First-principles data

formula, space group, method, remark, result
ordered ZnS₀.₈Te₀.₂, #119, LAK, -, calculated band gap 1.93 eV
SnGeTe2, Cm, PET-OMat-S (machine-learned potential), without LO-TO splitting, highest-frequency Γ mode without LO–TO splitting 152 cm-1